DFT results

α-Al<sub>2</sub>O<sub>3</sub> [No. 167], aluminum-site silver, charge 0, spin 1, about C3 symmetry, nucleus: O with 3 Al at 1.82 to 1.95 Å and 1 Ag at 2.04 Å, 2.04 Å from the atom with the most spin, mean of 3 alike by r²SCAN on HSE06 geometries => quadrupole coupling eQVzz/h of ¹⁷O -3.24 MHz, net spin on the atom (in its Voronoi cell) 0.179 electrons
HfZrO4 [Pc], N on O's site next to W on Hf's site, polar orthorhombic phase, Hf and Zr in alternate (001) planes, charge 0, spin 1/2, on the O site with 2 Hf and 1 Zr at a mean 2.11 Å, about C1 symmetry, nucleus: O with 1 W at 2.01 Å, 1 Hf at 2.05 Å and 1 Zr at 2.19 Å, 2.01 Å from the atom with the most spin by PBEsol on HSE06 geometries (remark: the sign means little, as η is near 1) => quadrupole coupling eQVzz/h of ¹⁷O -2.29 MHz
α-quartz SiO<sub>2</sub>, copper–gallium defect pair (Cu<sub>i</sub>–Ga<sub>Si</sub>), charge -1, spin 1/2, about C1 symmetry, nucleus: O with 2 Si at 1.60 to 1.72 Å and 1 Cu at 2.29 Å, 2.29 Å from the atom with the most spin by r²SCAN on HSE06 geometries (remark: this charge is never the stable one) => quadrupole coupling eQVzz/h of ¹⁷O -4.52 MHz, net spin on the atom (in its Voronoi cell) 0.148 electrons
hafnon (HfSiO<sub>4</sub>), silicon–phosphorus defect pair (Si<sub>Hf</sub>–P<sub>Si</sub>), charge 0, spin 1/2, about C1 symmetry, nucleus: O with 1 Si at 1.59 Å and 1 Hf at 2.07 Å, 2.33 Å from the atom with the most spin by r²SCAN on HSE06 geometries => quadrupole coupling eQVzz/h of ¹⁷O -2.62 MHz, net spin on the atom (in its Voronoi cell) 0.030 electrons
ferroelectric orthorhombic HfO<sub>2</sub>, strontium–strontium defect pair (Sr<sub>Hf</sub>–Sr<sub>Hf</sub>), charge 0, spin 1, about C1 symmetry, nucleus: O with 1 O at 2.07 Å and 4 Hf at 2.16 to 2.27 Å, 2.07 Å from the atom with the most spin by r²SCAN on HSE06 geometries (remark: the electron may be partly the host's own) => quadrupole coupling eQVzz/h of ¹⁷O -5.35 MHz, net spin on the atom (in its Voronoi cell) 0.338 electrons
MgO [Fm-3m], Ga on Mg's site next to Na on Mg's site, charge -1, spin 1/2, about C2v symmetry, nucleus: O with 5 Mg at 2.03 to 2.10 Å and 1 Ga at 2.29 Å, 2.29 Å from the atom with the most spin, mean of 2 alike by r²SCAN on HSE06 geometries (remark: this charge is never the stable one) => quadrupole coupling eQVzz/h of ¹⁷O -0.64 MHz, net spin on the atom (in its Voronoi cell) 0.077 electrons
m-ZrO<sub>2</sub>, zirconium-site iridium, charge -2, spin 1/2, about C1 symmetry, nucleus: O with 1 Ir at 1.99 Å and 3 Zr at 2.12 to 2.28 Å, 1.99 Å from the atom with the most spin by r²SCAN on HSE06 geometries (remark: this charge is never the stable one) => quadrupole coupling eQVzz/h of ¹⁷O -2.50 MHz, net spin on the atom (in its Voronoi cell) 0.067 electrons
bixbyite Y<sub>2</sub>O<sub>3</sub>, yttrium-site bismuth, charge -1, spin 1/2, on the Y site with 6 O at a mean 2.28 Å, about C3 symmetry, nucleus: O with 3 Y at 2.19 to 2.28 Å, 2.61 Å from the atom with the most spin, mean of 3 alike by r²SCAN on HSE06 geometries (remark: this charge is never the stable one) => quadrupole coupling eQVzz/h of ¹⁷O -1.92 MHz, net spin on the atom (in its Voronoi cell) 0.049 electrons
A-type La<sub>2</sub>O<sub>3</sub>, lanthanum-site chromium, charge -2, spin 5/2, about C1 symmetry, nucleus: O with 4 La at 2.33 to 2.65 Å, 2.89 Å from the atom with the most spin by r²SCAN on HSE06 geometries (remark: this charge is never the stable one; the ground state is unsure) => quadrupole coupling eQVzz/h of ¹⁷O -1.78 MHz, net spin on the atom (in its Voronoi cell) 0.065 electrons
orthorhombic Si<sub>2</sub>N<sub>2</sub>O [No. 36], silicon-site bismuth, charge 0, spin 1/2, about C1 symmetry, nucleus: O with 1 Si at 1.63 Å and 1 Bi at 2.10 Å, with the most spin by HSE06 (remark: the sign means little, as η is near 1) => quadrupole coupling eQVzz/h of ¹⁷O 4.42 MHz, field-gradient asymmetry η 0.92
zircon-type ZrSiO<sub>4</sub>, silicon-site phosphorus, charge -2, spin 1/2, about C1 symmetry, nucleus: O with 1 Si at 1.66 Å and 2 Zr at 2.08 to 2.31 Å, 2.87 Å from the atom with the most spin by HSE06 (remark: this charge is never the stable one; the sign means little, as η is near 1) => quadrupole coupling eQVzz/h of ¹⁷O 3.10 MHz, field-gradient asymmetry η 0.91
rutile (TiO<sub>2</sub>), vacancy–magnesium defect pair (v<sub>O</sub>–Mg<sub>Ti</sub>), charge +1, spin 1/2, about C1 symmetry, nucleus: O with 3 Ti at 1.92 to 2.10 Å, 2.59 Å from the atom with the most spin by HSE06 (remark: this charge is never the stable one; the sign means little, as η is near 1) => quadrupole coupling eQVzz/h of ¹⁷O -1.81 MHz, field-gradient asymmetry η 0.96
rutile GeO2 [P42/mnm], Y on Ge's site, charge +1, spin 1, about C2v symmetry, nucleus: O with 3 Ge at 1.87 to 1.92 Å, 2.55 Å from the atom with the most spin, mean of 4 alike by r²SCAN on HSE06 geometries => quadrupole coupling eQVzz/h of ¹⁷O 7.03 MHz, net spin on the atom (in its Voronoi cell) 0.044 electrons
cubic In<sub>2</sub>O<sub>3</sub>, indium-site chromium, charge +2, spin 1/2, on the In site with 6 O at a mean 2.19 Å, about C2 symmetry, nucleus: O with 1 Cr at 1.73 Å and 2 In at 2.38 to 2.49 Å, 1.73 Å from the atom with the most spin, mean of 2 alike by r²SCAN on HSE06 geometries => quadrupole coupling eQVzz/h of ¹⁷O -3.01 MHz, net spin on the atom (in its Voronoi cell) -0.079 electrons